Relaxed structures from a DFT study of interstitial F at the P core of the 30° Shockley partial in InP (F-43m)

They can include metastable forms and reference structures, such as a clean host or a free molecule. Learned potentials proposed many of the starting structures, and made any amorphous part.

The defect in the dipole's cell (FIn288P288, charge +1), relaxed in r2SCAN:
577
Lattice="22.3452 -20.4671 0.9988 21.172 20.4671 -0.9253 0 0 16.707" pbc="T T T"
P 13.005 9.78 -0.405
In 15.431 10.626 -0.282
In 29.91 10.643 -0.339
P 15.463 13.195 -0.262
P 17.89 6.377 -0.231
P 25.142 6.372 -0.187
In 20.305 7.22 -0.189
In 27.54 7.231 -0.237
P 20.283 9.778 -0.208
P 27.513 9.779 -0.249
In 22.695 10.626 -0.198
P 22.698 13.182 -0.162
In 17.891 14.037 -0.179
In 25.105 14.036 -0.193
In 25.204 3.82 -0.117
P 17.961 16.599 -0.092
P 25.125 16.589 -0.11
In 20.389 17.468 -0.062
In 22.941 0.412 0.03
In 13.529 -2.969 0.259
In 27.979 -3.001 0.259
P 30.525 -7.24 0.4
P 32.978 -3.765 0.405
In 11.177 -6.555 0.481
In 32.946 -6.355 0.499
P 11.226 -4.047 0.489
P 8.739 -7.288 0.626
In 6.345 -3.006 0.755
In 35.42 -2.936 0.839
P 6.367 -0.449 0.934
In 4.042 0.464 1.012
P 42.93 -0.438 1.092
In 40.54 0.428 1.142
P 35.591 -0.388 1.222
P 4.401 3 1.248
In 6.861 3.817 1.316
P 6.92 6.379 1.428
In 35.926 3.902 1.511
P 35.974 6.445 1.553
In 9.36 7.191 1.615
P 9.957 -0.641 1.657
P 11.886 2.911 1.703
P 33.522 3.13 1.7
In 31.136 7.307 1.723
P 31.131 9.843 1.74
In 11.794 10.653 1.667
In 14.291 3.816 1.831
P 14.241 6.377 1.759
P 28.76 6.392 1.842
In 16.664 7.221 1.846
P 16.652 9.783 1.816
In 26.309 10.631 1.848
In 28.809 3.838 1.924
P 21.522 6.372 1.907
In 23.93 7.223 1.902
P 23.903 9.777 1.887
In 19.072 10.628 1.878
P 19.092 13.188 1.912
P 26.305 13.183 1.881
In 21.508 14.043 1.934
P 31.26 -0.461 2.034
In 12.268 0.38 2.021
P 19.178 2.972 1.951
P 26.422 2.967 1.975
In 21.587 3.817 1.976
P 21.564 16.601 2.023
In 23.979 17.468 2.006
P 16.911 -0.427 2.137
P 24.168 -0.448 2.124
In 19.316 0.421 2.114
In 26.555 0.415 2.111
In 21.939 -16.619 2.243
P 19.524 -17.483 2.283
P 22.006 -14.062 2.331
In 24.426 -13.215 2.342
In 21.993 -6.395 2.337
P 21.925 -3.841 2.259
In 17.086 -2.975 2.282
In 24.333 -3 2.276
In 33.5 0.664 2.332
In 17.209 -13.182 2.392
P 24.444 -10.655 2.371
P 17.204 -10.634 2.419
In 19.614 -9.789 2.371
In 26.866 -9.818 2.422
P 26.853 -7.256 2.389
P 19.583 -7.237 2.35
In 14.747 -6.384 2.429
P 29.226 -3.851 2.372
P 14.692 -3.833 2.369
In 31.639 -2.971 2.419
In 29.272 -6.414 2.468
In 9.962 -3.106 2.477
P 31.726 -10.695 2.564
In 12.376 -9.805 2.565
P 12.357 -7.264 2.604
P 34.165 -7.232 2.61
In 7.534 -6.434 2.724
In 36.598 -6.411 2.818
P 7.557 -3.888 2.792
P 36.662 -3.844 2.902
In 7.818 0.413 2.855
In 39.112 -3.013 3.005
P 2.956 -0.441 3.118
P 39.361 -0.46 3.22
In 0.575 0.434 3.155
In 36.979 0.384 3.298
P 8.131 2.921 3.392
P 37.101 2.962 3.552
In 10.596 3.704 3.737
P 10.583 6.296 3.723
In 34.777 7.284 3.658
In 32.377 3.996 3.821
P 32.35 6.518 3.803
In 12.997 7.198 3.831
P 13.006 9.777 3.773
In 29.923 10.671 3.841
P 17.886 6.373 3.948
In 27.55 7.244 3.933
P 27.525 9.796 3.928
In 15.431 10.624 3.896
P 15.46 13.191 3.915
P 15.522 2.967 3.959
P 30.041 2.969 3.987
In 17.944 3.814 4.023
P 25.151 6.379 3.989
In 20.303 7.221 3.988
P 20.286 9.78 3.969
In 22.699 10.635 3.978
P 22.715 13.194 4.014
In 17.887 14.033 4.003
In 25.127 14.056 3.984
P 22.815 2.969 4.072
In 25.211 3.825 4.056
P 17.953 16.594 4.096
P 25.19 16.614 4.067
In 20.378 17.461 4.124
P 27.743 -0.456 4.226
P 20.574 -0.436 4.192
In 15.652 0.417 4.207
In 22.967 0.417 4.201
In 30.124 0.395 4.166
P 23.128 -17.476 4.328
In 25.555 -16.618 4.344
In 20.713 -2.987 4.34
P 13.215 -0.433 4.294
In 18.325 -16.62 4.381
P 25.629 -14.059 4.435
In 20.806 -13.205 4.425
P 23.207 -7.245 4.433
In 18.376 -6.387 4.439
P 25.561 -3.852 4.383
P 18.313 -3.836 4.363
In 13.477 -2.978 4.448
In 27.974 -3.003 4.431
P 18.394 -14.061 4.464
In 28.058 -13.223 4.508
P 28.091 -10.656 4.521
P 20.815 -10.648 4.457
In 16.005 -9.784 4.516
In 23.23 -9.803 4.456
P 15.973 -7.237 4.501
In 25.625 -6.41 4.465
P 13.606 -10.648 4.617
In 30.519 -9.813 4.632
P 30.532 -7.234 4.572
P 32.988 -3.739 4.554
In 11.116 -6.352 4.668
In 32.949 -6.332 4.665
P 11.062 -3.77 4.685
P 8.733 -7.25 4.808
In 6.438 -2.997 4.927
In 35.457 -2.986 4.998
P 6.73 -0.44 5.059
In 33.599 0.658 5.14
In 4.289 0.418 5.156
P 42.899 -0.447 5.298
In 40.521 0.43 5.344
P 35.841 -0.475 5.431
P 4.444 2.977 5.415
In 6.891 3.798 5.483
P 6.933 6.366 5.592
In 35.964 3.915 5.652
P 35.987 6.455 5.729
In 9.367 7.187 5.784
In 11.793 10.656 5.84
P 11.841 2.885 5.917
P 33.58 3.106 5.873
P 14.23 6.355 5.942
In 31.137 7.309 5.904
P 31.132 9.845 5.919
In 14.272 3.786 6.025
In 28.812 3.839 6.048
P 28.76 6.393 6.015
In 16.654 7.212 6.023
P 16.65 9.777 5.993
In 26.309 10.631 6.023
P 19.189 2.977 6.124
P 26.425 2.97 6.15
In 21.595 3.824 6.148
P 21.527 6.378 6.081
In 23.934 7.226 6.074
P 23.904 9.78 6.063
In 19.071 10.625 6.055
P 19.098 13.187 6.088
P 26.301 13.18 6.065
In 21.515 14.046 6.109
P 31.496 -0.378 6.245
P 21.581 16.605 6.195
In 24 17.481 6.171
P 16.976 -0.434 6.253
P 24.166 -0.443 6.314
In 19.365 0.426 6.259
In 26.555 0.418 6.3
In 21.936 -16.615 6.423
P 21.926 -3.835 6.443
In 17.1 -2.984 6.44
P 19.52 -17.48 6.456
P 22.006 -14.058 6.508
In 24.424 -13.204 6.522
P 24.448 -10.644 6.547
In 19.618 -9.784 6.55
P 19.583 -7.231 6.533
In 21.994 -6.39 6.517
P 14.71 -3.853 6.511
P 29.259 -3.823 6.536
In 24.336 -2.996 6.455
In 12.103 0.388 6.504
In 17.22 -13.174 6.562
P 17.207 -10.626 6.6
In 26.872 -9.807 6.6
P 26.866 -7.242 6.564
In 14.76 -6.402 6.59
In 29.288 -6.391 6.637
In 31.674 -2.92 6.573
P 31.728 -10.698 6.736
In 12.378 -9.813 6.695
P 12.364 -7.273 6.693
P 34.162 -7.229 6.778
In 7.528 -6.436 6.921
In 9.929 -3.105 6.913
In 36.6 -6.429 7.002
P 7.525 -3.896 7.024
P 36.663 -3.864 7.091
In 39.104 -3.011 7.191
P 3.031 -0.428 7.231
In 0.632 0.432 7.296
In 7.653 0.415 7.335
P 39.352 -0.457 7.437
In 36.998 0.464 7.492
P 8.094 2.948 7.596
P 9.945 -0.634 7.71
P 37.123 3.01 7.725
In 34.773 7.309 7.821
In 10.566 3.723 7.948
In 32.359 3.944 7.935
P 10.576 6.31 7.904
P 13.006 9.782 7.947
P 32.364 6.478 7.971
In 12.994 7.203 8.009
In 29.91 10.648 8.021
P 15.557 2.976 8.136
P 17.896 6.39 8.124
In 27.542 7.234 8.104
P 20.288 9.786 8.146
P 27.515 9.782 8.104
In 15.434 10.621 8.076
P 15.467 13.189 8.098
P 22.81 2.968 8.249
P 30.015 3.006 8.158
In 17.965 3.836 8.195
In 25.207 3.825 8.226
P 25.143 6.377 8.166
In 20.312 7.23 8.163
In 22.701 10.636 8.154
P 22.709 13.191 8.193
In 17.893 14.036 8.179
In 25.117 14.052 8.164
In 30.188 0.462 8.272
P 17.964 16.599 8.272
P 25.154 16.603 8.251
In 20.395 17.467 8.297
P 13.537 -0.479 8.428
P 20.547 -0.429 8.386
P 27.816 -0.441 8.387
In 15.867 0.44 8.36
In 22.947 0.416 8.385
P 23.143 -17.476 8.497
In 25.574 -16.626 8.508
P 18.298 -3.827 8.546
In 20.702 -2.981 8.518
In 18.359 -16.603 8.562
P 25.636 -14.064 8.601
P 18.403 -14.049 8.64
In 20.815 -13.196 8.603
P 20.823 -10.64 8.633
In 23.239 -9.795 8.634
P 23.218 -7.237 8.609
In 18.366 -6.381 8.618
In 25.636 -6.398 8.639
P 25.582 -3.838 8.557
In 13.548 -3.029 8.625
In 27.999 -2.995 8.596
In 28.069 -13.237 8.679
P 28.092 -10.665 8.694
In 15.993 -9.78 8.693
P 15.959 -7.23 8.686
P 30.526 -7.235 8.746
P 32.967 -3.756 8.727
P 13.58 -10.613 8.794
In 30.516 -9.815 8.803
In 11.182 -6.563 8.834
In 32.945 -6.352 8.839
P 11.232 -4.056 8.844
P 8.742 -7.283 8.984
In 6.368 -2.942 9.124
In 35.418 -3.022 9.161
P 6.519 -0.413 9.442
In 4.164 0.435 9.383
P 35.719 -0.456 9.534
P 42.943 -0.44 9.459
In 40.559 0.433 9.52
P 4.416 2.991 9.604
In 6.871 3.8 9.679
In 35.993 3.938 9.824
P 6.927 6.371 9.781
P 10.05 -0.657 9.943
In 33.554 0.678 9.935
P 35.981 6.467 9.894
P 33.571 3.158 10.049
In 9.359 7.202 9.962
In 11.795 10.655 10.017
P 11.892 2.913 10.074
P 14.247 6.38 10.114
In 31.147 7.291 10.071
P 31.137 9.829 10.095
In 14.295 3.818 10.192
In 28.794 3.855 10.234
P 28.761 6.402 10.192
In 16.667 7.224 10.203
P 16.655 9.786 10.175
P 23.906 9.784 10.24
In 19.075 10.629 10.233
In 26.311 10.638 10.199
P 26.314 13.189 10.236
P 19.184 2.977 10.305
P 26.419 2.969 10.322
In 21.59 3.825 10.326
P 21.524 6.38 10.26
In 23.931 7.23 10.252
P 19.096 13.189 10.268
In 21.512 14.044 10.289
P 31.39 -0.433 10.448
P 21.57 16.601 10.38
In 23.985 17.473 10.358
P 16.956 -0.424 10.516
P 24.19 -0.44 10.475
In 12.288 0.392 10.463
In 19.349 0.427 10.477
In 26.584 0.42 10.455
P 19.535 -17.477 10.639
In 21.953 -16.615 10.598
P 21.934 -3.833 10.612
In 17.1 -2.976 10.639
In 24.344 -2.993 10.627
P 22.011 -14.057 10.684
In 17.223 -13.171 10.737
In 24.432 -13.21 10.693
P 24.45 -10.648 10.723
In 19.619 -9.783 10.722
P 19.587 -7.23 10.703
P 26.864 -7.244 10.74
In 21.998 -6.388 10.689
P 14.711 -3.847 10.74
P 29.251 -3.83 10.72
P 17.208 -10.625 10.77
In 26.873 -9.81 10.772
In 14.755 -6.397 10.788
In 29.285 -6.402 10.817
In 9.985 -3.09 10.839
In 31.68 -2.995 10.778
P 31.725 -10.686 10.911
In 12.377 -9.807 10.917
P 12.359 -7.265 10.962
P 34.162 -7.228 10.956
In 7.543 -6.421 11.082
P 7.576 -3.879 11.146
In 36.598 -6.419 11.176
P 36.649 -3.844 11.261
In 39.099 -3.012 11.358
P 2.962 -0.437 11.454
In 0.587 0.438 11.508
In 8.19 0.419 11.487
P 39.297 -0.447 11.578
In 36.943 0.482 11.651
P 8.158 2.971 11.759
P 37.107 3.022 11.907
In 34.784 7.279 12.009
In 10.599 3.753 12.101
P 10.591 6.337 12.067
P 13.011 9.79 12.126
In 32.324 3.95 12.158
P 32.364 6.474 12.151
In 13.007 7.213 12.185
In 29.926 10.668 12.19
P 15.529 2.972 12.317
P 29.99 3.005 12.34
P 17.888 6.376 12.304
P 25.147 6.383 12.34
In 20.304 7.223 12.343
In 27.544 7.25 12.282
P 20.287 9.781 12.323
P 27.525 9.799 12.279
In 15.434 10.634 12.253
In 22.7 10.634 12.332
P 15.458 13.203 12.277
In 25.126 14.054 12.336
P 22.811 2.97 12.422
In 17.948 3.818 12.379
In 25.204 3.831 12.401
P 22.716 13.192 12.367
In 17.886 14.039 12.355
P 17.943 16.602 12.448
P 25.19 16.611 12.419
In 22.97 0.419 12.548
In 30.14 0.47 12.513
In 20.371 17.464 12.473
P 27.784 -0.452 12.571
P 20.582 -0.436 12.558
In 15.684 0.426 12.58
P 23.134 -17.473 12.686
In 18.358 -16.601 12.737
In 25.565 -16.617 12.693
P 18.319 -3.839 12.72
P 25.574 -3.842 12.736
In 20.717 -2.987 12.694
P 13.275 -0.44 12.657
P 25.631 -14.058 12.786
P 18.396 -14.047 12.819
In 20.812 -13.197 12.777
P 20.818 -10.64 12.81
In 23.235 -9.797 12.808
P 23.213 -7.238 12.786
In 18.377 -6.39 12.794
In 25.632 -6.403 12.817
In 13.486 -2.981 12.813
In 27.992 -3.006 12.785
In 28.062 -13.223 12.856
P 28.09 -10.656 12.873
In 16.005 -9.791 12.871
P 15.975 -7.245 12.862
P 30.525 -7.235 12.928
P 32.971 -3.767 12.928
P 13.603 -10.654 12.971
In 30.516 -9.815 12.984
In 32.947 -6.364 13.024
In 11.12 -6.343 13.027
F 9.97 0.161 13.027
P 11.067 -3.762 13.051
P 8.74 -7.255 13.159
In 6.437 -2.996 13.272
In 35.421 -3.009 13.351
P 6.672 -0.442 13.405
In 4.264 0.432 13.493
P 42.861 -0.441 13.633
P 35.693 -0.44 13.719
In 40.48 0.436 13.696
P 4.447 2.986 13.769
In 6.898 3.812 13.84
P 6.934 6.379 13.947
In 35.985 3.932 14.031
P 35.977 6.464 14.093
In 9.368 7.198 14.134
In 33.535 0.679 14.242
P 11.822 2.93 14.249
P 33.559 3.162 14.247
In 11.796 10.656 14.196
P 14.228 6.348 14.294
In 31.138 7.298 14.25
P 16.649 9.774 14.347
P 31.133 9.834 14.264
In 14.264 3.772 14.385
In 28.775 3.861 14.431
P 21.524 6.374 14.436
P 28.753 6.406 14.366
In 16.649 7.208 14.379
In 23.931 7.222 14.43
P 23.901 9.775 14.417
In 19.069 10.623 14.408
In 26.305 10.624 14.377
P 19.094 13.185 14.439
P 26.296 13.172 14.417
P 19.188 2.973 14.479
P 26.404 2.968 14.497
In 21.593 3.82 14.503
In 21.511 14.043 14.459
P 21.572 16.602 14.542
In 23.987 17.48 14.513
P 16.973 -0.437 14.63
P 31.362 -0.447 14.634
In 11.717 0.385 14.558
In 19.358 0.423 14.623
In 26.539 0.417 14.635
P 24.156 -0.448 14.656
P 19.514 -17.477 14.819
In 21.934 -16.612 14.777
P 21.926 -3.839 14.797
In 17.096 -2.986 14.794
In 24.335 -2.999 14.809
P 22.002 -14.056 14.862
In 17.219 -13.174 14.923
In 24.422 -13.204 14.871
P 24.445 -10.645 14.9
In 19.616 -9.786 14.904
P 19.582 -7.233 14.888
P 26.86 -7.246 14.919
In 14.759 -6.401 14.95
In 21.994 -6.394 14.87
P 14.709 -3.856 14.878
P 29.244 -3.834 14.905
P 17.205 -10.627 14.958
In 26.87 -9.81 14.953
In 29.282 -6.406 15
In 31.674 -3.005 14.978
P 31.728 -10.689 15.091
In 12.377 -9.815 15.052
P 12.363 -7.275 15.05
P 34.162 -7.229 15.141
In 7.525 -6.454 15.266
In 9.908 -3.099 15.273
In 36.592 -6.404 15.359
P 7.514 -3.917 15.364
P 36.637 -3.83 15.456
In 39.088 -3.007 15.542
P 2.982 -0.424 15.555
In 0.593 0.435 15.629
In 7.625 0.416 15.612
P 39.27 -0.445 15.772
In 36.9 0.463 15.897
P 8.081 2.94 15.953
P 9.847 -0.653 16.132
P 37.097 3.01 16.103
In 34.766 7.303 16.2
In 10.552 3.729 16.289
P 10.57 6.316 16.256
P 32.35 6.488 16.326
In 32.32 3.958 16.368
In 12.992 7.201 16.358
P 15.545 2.958 16.489
P 29.981 3.003 16.509
In 17.951 3.82 16.549
P 13.383 -0.452 16.613
P 22.807 2.964 16.604
P 27.74 -0.454 16.728
P 20.541 -0.434 16.743
In 15.744 0.401 16.697
In 30.096 0.462 16.681
P 23.135 -17.476 16.85
In 18.339 -16.608 16.923
In 25.565 -16.618 16.852
P 18.293 -3.83 16.901
P 25.567 -3.849 16.912
In 20.697 -2.986 16.872
P 18.394 -14.054 16.999
P 25.632 -14.06 16.954
In 20.808 -13.202 16.958
In 28.064 -13.231 17.028
P 28.09 -10.662 17.049
P 20.818 -10.646 16.988
In 23.234 -9.802 16.988
P 15.957 -7.233 17.044
P 23.211 -7.245 16.963
In 18.364 -6.383 16.974
In 25.628 -6.408 16.996
In 15.99 -9.782 17.052
P 13.577 -10.618 17.151
In 30.516 -9.819 17.162
